formula  space group  theory  remark  energy relative to the I41/a structure [meV/atom]
HfZrO4 (HZO)  R-3m, #166  PBE  doubtful: it includes the strain energy of another functional's geometry  34.80
MgCu2O4  Fd-3m, #227  LDA  doubtful  145.9